formula, space group, system, method, result
ZrNi3Ge2Si2, "Pm, monoclinic", -, DFT-r2SCAN, calculated band gap 0.0 eV
Rh4CoNiZn6, "I4/mmm, tetragonal", -, DFT-r2SCAN, density 9.876 g/cm³; mean distance to the nearest neighbour 2.545 Å; lattice constant a 4.208 Å; lattice constant c 17.50 Å; mean distance from the Co site to its 8 nearest neighbours 2.516 Å
In3Ga4SbAs6, "Cm, monoclinic", "biaxial ε∥ = -2%, (001) plane", DFT-HSE06, calculated smallest direct gap 0.365 eV
YbCd2P2, "P-3m1, trigonal", -, DFT-PBEsol, volume 21 Å³/atom
MgPb3Hg2Te6, C2, -, DFT-r2SCAN, calculated smallest direct gap 1.258 eV
Ni3Pt4Cu, "P4/mmm, tetragonal", -, MACE-MPA-0 (machine-learned potential), bulk modulus 206 GPa
InGa3BP5, "R3m, rhombohedral", "biaxial ε∥ = -1.5%, (11-20) plane", GW (G₀W₀@r2SCAN), calculated band gap 0.8 eV
Fe2Co2Al3Si, "P4/mmm, tetragonal", +2% axial strain along [001] at fixed cross-section, DFT-r2SCAN, calculated band gap 0.0 eV
CaMnCl6, R-3, -, DFT-PBEsol, formation energy -1.4 eV/atom
Sr6Ga2O, "Fm-3m, cubic", -, WC, volume 31 Å³/atom
Nb4Ru4CN3, "Pmm2, orthorhombic", -, DFT-PBEsol, density of states within about 0.4 eV of the Fermi level 0.673 states/eV per atom; energy relative to the I4mm order -1.856 meV/atom
Cu4Ge2TeSSe4, "Cm, monoclinic", "biaxial ε∥ = -3%, (010) plane", DFT-HSE06, lattice constant a 6.674 Å; lattice constant b 12.12 Å; lattice constant c 12.67 Å; density 5.669 g/cm³; mean distance to the nearest neighbour 2.351 Å; shortest distance from Te to its first shell of neighbours 2.523 Å
WRhCoCu, "F-43m, cubic", -, DFT (LDA), density of states within about 0.2 eV of the Fermi level 0.940 states/eV per atom; mean Fermi velocity 2.193 10⁵ m/s; largest spin moment on one atom 0.000 μB
TaCoSe5, "Cmcm, orthorhombic", lattice fixed to that of TaCoTe5, DFT-HSE06, calculated band gap 0.0 eV
cubic cesium lead chloride, -, "-3% (001) biaxial strain, out-of-plane dimension fixed", SCAN, mean electron effective mass 0.25 m_e
C20H17N3O3, "P1, triclinic", under 0.5 GPa pressure, mTASK, calculated smallest direct gap 3.881 eV
orthorhombic KCNS, -, uniaxial strain ε = +2% along [100], DFT-PBEsol, longest distance from N to its first shell of neighbours 1.193 Å; mean transverse strain -0.586 %
Ag2MnSnS4, "I-4, tetragonal", -, PET-OMat-S (machine-learned potential), bulk modulus 53 GPa
Lu5Ru4In, "P4/mmm, tetragonal", -, DFT-HSE06, calculated band gap 0.0 eV
delafossite CuMnO2, "R-3m, rhombohedral", -, SCAN, calculated band gap 0.0 eV
Nb2CoIr, "Pmn21, orthorhombic", -, DFT-PBEsol, volume 15 Å³/atom
KHgN3O6, "R3, rhombohedral", -, DFT-r2SCAN, mean electron effective mass 0.57 m_e
WRu3NiSi5, P4mm, -, OFR2, density of states within about 0.2 eV of the Fermi level 0.451 states/eV per atom
CoCuO4, I41md, on the lattice of IrCuO4, PET-OMat-S (machine-learned potential), bulk modulus 85 GPa